{"formula": "Mg4Zn4S5Se3", "sg": "R3m", "xc": "r2SCAN meta-GGA", "remark": "without LO-TO splitting", "top zone-centre optical mode [1/cm]": 406}
{"formula": "ordered BeSe0.5Te0.5", "sg": "No. 122", "xc": "MACE-MPA-0+D3(BJ) (machine-learned potential)", "V/N [Å3/atom]": 19.5}
{"formula": "NaCs2AsCl6", "sg": "No. 225", "xc": "DFT (PBEsol)", "V/N [Å3/atom]": 28.4}
{"formula": "germanium diselenide", "sg": "No. 122", "case": "-3% isotropic strain within the (110) plane", "xc": "r2SCAN meta-GGA", "remark": "without LO-TO splitting", "top zone-centre optical mode [1/cm]": 301}
{"formula": "BiIn2LaS4", "sg": "No. 10", "xc": "r2SCAN meta-GGA", "mean interatomic distance between sulfur and its 6 nearest neighbouring atoms [Å]": 3.042}
{"formula": "alumina", "sg": "No. 36", "case": "+2% isotropic strain within the (001) plane", "experiment": "unstrained Al2O3 (α, R-3c): band gap = 8.7 eV (single crystal)", "xc": "HSE06 hybrid DFT", "calculated energy band gap [eV]": 5.83}
{"formula": "A15 V3Sb", "xc": "DFT (PBEsol)", "average DOS within approximately ±0.2 eV of the Fermi level [states/eV per atom]": 0.657}
{"formula": "TlIn2Hf", "sg": "No. 119", "xc": "r2SCAN+SOC", "E_f [eV/atom]": -0.03}